Computed values

| formula | space group | system | theory | remark | ionization potential [eV] |
|---|---|---|---|---|---|
| (11$\bar{2}$0) MgCd$_3$Se$_3$Te surface | No. 156 | film 8.7 angstroms in thickness | hybrid DFT (HSE06) | - | 6.16 |
| (010) Ba$_3$SiI$_2$ surface | No. 70 | film 6.9 angstroms in thickness | HISS | - | 2.78 |
| α-cristobalite GeO2 | P41212 | (100) surface, 12.5 Å film | DFT-PBEsol | - | 8.16 |
| BiNO4 | Aem2 | sheet, 1 layer | HSE06+D3 | - | 9.36 |
| Li$_4$BaBi$_2$ intermetallic | No. 166 | (10$\bar{1}$0) face, film 7.0 angstroms in thickness | HSE12 | doubtful: the cells may differ in a second way, such as a distortion that only some of them made, so their differences needn't come from the stated change | 3.18 |
| cadmium iodide (CdI$_2$) | No. 164 | 2D form, N = 2 layers | rVV10 | - | 6.39 |
| (110) InGaNAs surface | No. 26 | film 13.2 angstroms in thickness | DFT-PBEsol | - | 5.12 |
| BaSnS3 | Pnma | (010) surface, 3.9 Å film | hybrid DFT (HSE06) | - | 7.05 |
| uranium copper phosphide UCu$_2$P$_2$ | No. 164 | (11$\bar{2}$0) face, film 7.7 angstroms in thickness | hybrid DFT (HSE06) | - | 4.14 |
| MgV2Cl6 | C2/m | sheet, 2 layers | SCAN+rVV10 | not the ground state | 5.41 |
| (101) K$_2$MnCl$_4$Br$_2$ surface | No. 139 | film 17.0 angstroms in thickness | DFT (r2SCAN) | - | 6.67 |
| francium nickel sulfide Fr$_2$Ni$_3$S$_4$ | No. 69 | (110) face, film 10.1 angstroms in thickness | HISS | - | 3.96 |
| HfSSe | C2/m | sheet, 1 layer | r2SCAN+D3(BJ) | - | 6.12 |
| (110) AgAsO$_3$ surface | No. 12 | film 12.2 angstroms in thickness | hybrid DFT (HSE06) | - | 7.22 |
| BeZn3Te4 | I-42m | (100) surface, 6.0 Å film | DFT-PBEsol | - | 5.19 |
| ZrS$_2$I$_2$ | - | point defect Br$_{I}$ in a sheet, 1 in every 12 substituted | HLE17 | - | 7.68 |
| potassium mercury selenide KHgSe | No. 12 | (001) face, film 21.7 angstroms in thickness | DFT (r2SCAN) | - | 3.41 |
| Sr2ZnO2I2 | - | sheet | MS-PBEl | - | 5.12 |
| calcium silicon nitride (CaSiN$_2$) | No. 122 | (110) face, film 9.2 angstroms in thickness | DFT-PBEsol | - | 4.53 |
| magnesium cadmium telluride MgCd$_2$Te$_3$ | No. 36 | (110) face, film 13.5 angstroms in thickness | hybrid DFT (HSE06) | - | 6.03 |
| (10$\bar{1}$0) Ra$_2$SrPo$_3$ surface | No. 164 | film 4.4 angstroms in thickness | DFT-PBEsol | - | 4.28 |
| Nb2Mo3Se10 | Cm | sheet, 1 layer | HSEsol | doubtful: this k-mesh is coarse for a metal | 5.91 |
| LaHCl$_2$ | No. 160 | 2D form, thickness 1 layer | optB88-vdW | - | 7.80 |
| thallium gallium oxide TlGaO$_2$ | No. 46 | (010) face, film 12.0 angstroms in thickness | hybrid DFT (HSE06) | - | 5.28 |
| (100) ordered Mg$_{0.5}$Cd$_{0.5}$S surface | No. 115 | film 10.2 angstroms in thickness | r2SCAN+D4 | - | 6.29 |
| (100) ordered Ga$_{0.6}$Al$_{0.4}$P surface | No. 5 | film 17.2 angstroms in thickness | r2SCAN+D3(BJ) | - | 5.06 |
| (110) NaBi$_3$O$_4$Br$_2$ surface | No. 38 | film 3.9 angstroms in thickness | N12 | - | 5.52 |
| (11$\bar{2}$0) ordered Mg$_{0.5}$Cd$_{0.5}$Te surface | No. 160 | film 4.6 angstroms in thickness | DFT-PBEsol | - | 5.64 |
| Rb2K2BeAs2 | R-3m | (11-20) surface, 14.2 Å film | DFT-PBEsol | - | 2.70 |
| PbSn2Se2Te | P3m1 | (11-20) surface, 4.3 Å film | DFT-PBEsol | - | 4.74 |
| (100) Zn$_4$O$_3$S surface | No. 121 | film 7.2 angstroms in thickness | DFT-PBEsol | - | 4.81 |
| Mg3SSe2 | Immm | (010) surface, 10.7 Å film | hybrid DFT (HSE06) | - | 5.72 |